[r2SCAN+rVV10] free-standing GeO2(110) thin film (rutile, P42/mnm, 6 cation layers), 2×1 cell, bare, 1 Si_Ge per 36 Å² cell, dopants in the outermost cation layer (remark: not checked against measurements): mean effective coordination number of Si = 4.9, mean bond length of Si = 1.762 Å, mean Bader charge of Si = 3.21 e, mean change in the bond vectors far from the dopants = 0.00 Å